DFT results

When VW (Pm-3m) is calculated with PET-OMat-S (machine-learned potential), the energy of mixing from V and W in the Im-3m structure is -72.51 meV/atom.